{"compound": "Al3N2P", "space_group": "P3m1, no. 156", "system": "neutral Li interstitial (Li_i), supercell size: 24 atoms", "method": "revPBE", "electronic density of states near the Fermi level (within about 0.4 eV) [states/eV per atom]": 0.125}
{"compound": "CrB-type YbSi", "space_group": "Cmcm, no. 63", "system": "neutral Yb vacancy defect (VYb), supercell size: 32 atoms", "method": "r2SCAN", "remark": "doubtful: the average over energy may be far from the value at the Fermi level itself, and can even change the other way", "electronic density of states near the Fermi level (within about 0.4 eV) [states/eV per atom]": 5.912}
{"compound": "ReO3-type MoO3", "space_group": "Pm-3m, no. 221", "system": "vanadium substituting for Mo, 1 of 8 replaced", "method": "optB88-vdW", "remark": "doubtful", "electronic density of states near the Fermi level (within about 0.4 eV) [states/eV per atom]": 0.265}
{"compound": "maslovite (BiPtTe)", "system": "Br substituting for Te (BrTe), 1 of 8 replaced", "method": "r2SCAN", "electronic density of states near the Fermi level (within about 0.4 eV) [states/eV per atom]": 0.406}